DFT results

Mg3Pd3In (R-3m), Fe substituting for Pd, 1 in 12 | GGA-PBEsol | ΔE_sub: 2.3 eV
Hf3Ge2 (#127), Hf-site Sn (4-fold site), 1/18 substitution | PET-OMat-S (machine-learned potential) | ΔE_sub: 1.9 eV